Simulation summary

InGaS2Se (Cmc21) / SevenNet-0+D3(BJ) (machine-learned potential) / B0: 33 GPa
tetragonal YRu2GeP (I4mm, tetragonal) / PET-OMat-S (machine-learned potential) / B0: 148 GPa
rhombohedral MoHf2S6 (R-3, rhombohedral) / r²SCAN+rVV10 / B0: 40 GPa
CaCu2GeS4 (I222) / DFT-HSE06 / B0: 60 GPa
monoclinic Cu2TaNbO6 (C2/m, monoclinic) / DFT-PBEsol / B0: 52 GPa
tetragonal NaGaGeO4 (I-4, tetragonal) / MACE-MPA-0 (machine-learned potential) / B0: 48 GPa
trigonal Ga4PAsSb2 (P3m1, trigonal) / DFT-PBEsol / B0: 61 GPa
tetragonal PtPdAgGa (P4mm, tetragonal) / DFT-PBEsol / B0: 174 GPa
tetragonal Y2PtN2 (I4/mmm, tetragonal) / DFT-PBEsol / B0: 167 GPa
monoclinic Ta3NbAu (Cm, monoclinic) / DFT-PBEsol / B0: 204 GPa
RbMgH2F (P4/mmm) / PET-MAD-S 1.6 (machine-learned potential) / B0: 45 GPa
HfTi3P4 (Pm-3m) / PET-OMAD-S (machine-learned potential) / B0: 150 GPa
rhombohedral CaZnGa2 (R-3m, rhombohedral) / DFT-PBEsol / B0: 52 GPa
tetragonal ZrHf2NbN4 (P4/mmm, tetragonal) / DFT-PBEsol / B0: 288 GPa
NbIn2 (P4/mmm) / PET-MAD-S 1.6 (machine-learned potential) / B0: 95 GPa
rhombohedral LaAgNiZn (R3m, rhombohedral) / PET-OMat-S (machine-learned potential) / B0: 69 GPa